Simulation summary

Formula; Symmetry; Case; Method; Remark; Result
MnS2; P-3m1; +2.4% biaxial strain in the (0001) plane; DFT (LDA); -; "orbital magnetic moment of the most magnetic element 0.003 μ_B; E(ε) − E(0) 5.906 meV/atom; average in-plane stress (tensile positive) 3.045 GPa"
GaNiPdRh; F-43m, cubic; +2% isotropic strain within the (001) plane; DFT-PBEsol; -; "orbital magnetic moment of the most magnetic element 0.073 μ_B; E(ε) − E(0) 3.268 meV/atom; average in-plane stress (tensile positive) 2.133 GPa"
FeRh4Sn2Zn; P4/mmm, tetragonal; -; rVV10; not the ground state; "orbital magnetic moment of the most magnetic element 0.102 μ_B; νH 0.346; longitudinal wave velocity of the polycrystalline aggregate 4.885 km/s; aggregate shear-wave velocity VS 2.369 km/s; ΘD (elastic) 316.6 K"
CdGaMn2; P4/mmm, tetragonal; -; DFT-PBEsol; -; orbital magnetic moment of the most magnetic element 0.011 μ_B
L21 Co2MnSn; -; uniaxial strain ∥ [110]: +1%; DFT-PBEsol; -; "orbital magnetic moment of the most magnetic element 0.019 μ_B; E(ε) − E(0) 0.859 meV/atom; uniaxial normal stress (compression negative) 2.270 GPa"
CCrFe2Sn; P4/mmm, tetragonal; +2% isotropic strain within the (001) plane; DFT-r2SCAN; doubtful; "orbital magnetic moment of the most magnetic element 0.050 μ_B; E(ε) − E(0) 10.40 meV/atom; average in-plane stress (tensile positive) 6.098 GPa"
GaMn2Ru; P4/mmm, tetragonal; cell parameters taken from Mn2FeGa; DFT-PBEsol; -; orbital magnetic moment of the most magnetic element 0.035 μ_B
CMn2Si2Zr2; I4/mmm, tetragonal; -; DFT-r2SCAN; doubtful; orbital magnetic moment of the most magnetic element 0.001 μ_B
LiMgPdSn-type CoCrFeGe; -; +0.8% isotropic strain within the (001) plane; DFT-PBEsol; -; "orbital magnetic moment of the most magnetic element -0.007 μ_B; E(ε) − E(0) 0.580 meV/atom; average in-plane stress (tensile positive) 0.970 GPa"
Co4NbPt; F-43m, cubic; (001) plane strained biaxially by +3%, remaining dimensions unchanged; DFT-r2SCAN; doubtful; "orbital magnetic moment of the most magnetic element 0.048 μ_B; E(ε) − E(0) 31.53 meV/atom; average in-plane stress (tensile positive) 12.51 GPa"
B2Fe2Pt; P4/mbm, tetragonal; -; DFT (LDA); -; "orbital magnetic moment of the most magnetic element 0.023 μ_B; νH 0.369; longitudinal wave velocity of the polycrystalline aggregate 5.701 km/s; aggregate shear-wave velocity VS 2.595 km/s; ΘD (elastic) 414.8 K"
HfPd2Co; P4/mmm; -; DFT (LDA); -; orbital magnetic moment of the most magnetic element 0.056 μ_B
CoPt2W; P4/mmm, tetragonal; -; DFT-PBEsol; not the ground state; orbital magnetic moment of the most magnetic element 0.034 μ_B
Al4MnPd2; R-3m, rhombohedral; cell parameters taken from MnNi2Al4; DFT-r2SCAN; doubtful; orbital magnetic moment of the most magnetic element 0.012 μ_B
XA-type CoFe2Si; -; +1% isotropic strain within the (001) plane; DFT (LDA); -; "orbital magnetic moment of the most magnetic element 0.026 μ_B; E(ε) − E(0) 1.490 meV/atom; average in-plane stress (tensile positive) 2.497 GPa"
Al2GaMn; I4/mmm, tetragonal; -; DFT-PBEsol; -; orbital magnetic moment of the most magnetic element 0.007 μ_B
AlCo2Ni; Fm-3m, cubic; uniaxial strain ∥ [111]: +0.8%; DFT-PBEsol; -; "orbital magnetic moment of the most magnetic element 0.033 μ_B; E(ε) − E(0) 0.790 meV/atom; uniaxial normal stress (compression negative) 3.055 GPa"
FeCo2Ni; I-4m2; +0.8% biaxial strain in the (001) plane; DFT-PBEsol; -; "orbital magnetic moment of the most magnetic element 0.049 μ_B; E(ε) − E(0) 0.956 meV/atom"
VMnCoCu; Pmmm; -; DFT-r2SCAN; doubtful; "orbital magnetic moment of the most magnetic element 0.016 μ_B; νH 0.252; longitudinal wave velocity of the polycrystalline aggregate 5.425 km/s; aggregate shear-wave velocity VS 3.124 km/s; ΘD (elastic) 450.1 K"
Co3Mn; P-6m2, hexagonal; -; DFT-PBEsol; doubtful; orbital magnetic moment of the most magnetic element 0.043 μ_B
Mn2CoIn; F-43m; +1.2% biaxial strain in the (001) plane; DFT-PBEsol; doubtful; "orbital magnetic moment of the most magnetic element 0.015 μ_B; E(ε) − E(0) 1.740 meV/atom; average in-plane stress (tensile positive) 1.578 GPa"
CoIr3; I4/mmm, tetragonal; uniaxial strain ∥ [001]: +1%; DFT-r2SCAN; doubtful; "orbital magnetic moment of the most magnetic element 0.039 μ_B; E(ε) − E(0) 1.639 meV/atom; uniaxial normal stress (compression negative) 3.811 GPa"
IrNi5; P-62m, hexagonal; -0.75% isotropic strain within the (0001) plane; DFT-r2SCAN; doubtful; "orbital magnetic moment of the most magnetic element 0.090 μ_B; E(ε) − E(0) 1.699 meV/atom; average in-plane stress (tensile positive) -3.697 GPa"
Ti3MoRu3Co; P4mm; -; DFT-r2SCAN; doubtful; orbital magnetic moment of the most magnetic element 0.057 μ_B